Q: What does LAK on r²SCAN geometries give for an O atom (bonded to 1 In, 1 Ga and 2 Zn; 2.71 Å from the defect) at an O vacancy holding one H (charge +1; as H on metal; the missing O was bonded to 2 In and 2 Zn; nearest metals Zn at 1.7 Å, Zn at 2.0 Å, In at 2.1 Å, In at 3.0 Å and In at 3.5 Å) in amorphous InGaZnO4 (cooled at 270 K/ps) (remark: such values missed their lab check; a learned potential made the glass)?
A: The ¹⁷O quadrupolar coupling constant C_Q is 2.31 MHz.